According to r2SCAN molecular dynamics, the recoil ejection of ZrBr3 from the surface of initially bare monoclinic ZrO2(-111), then modified (O replaced by 2 Br: 6.8 per nm²) (kick along the outward normal to the group ZrBr3 as a whole, which has 3 Zr-Br bonds to the surface and whose Zr lies 2.12 Å below the highest atom, 1.33 nm² cell at 0 K) (remark: not checked against measurements; may be off, as the trajectory didn't conserve energy well) has an outward kinetic energy left to the ZrBr4 once it has escaped (estimated after a recoil of 2.348 eV) of 0.11 eV.